Tl3Pd2Na [Cmcm]; r2SCAN meta-GGA; net magnetization: 0.00 Bohr magnetons per atom
Ga4SnSb2Se [I-42m]; Boltzmann equation in r²SCAN+rVV10; max-to-min anisotropy ratio of the phonon thermal conductivity at 300 K from r²SCAN BTE calculations: 1.21; lattice thermal conductivity along the least conductive direction at 300 K (BTE, r2SCAN): 9.62 W/m·K; average frequency-normalised phonon broadening at 300 K from r2SCAN including dispersion interactions: 0.8 %; average κL at 300 K (BTE, r2SCAN): 10.98 W/m·K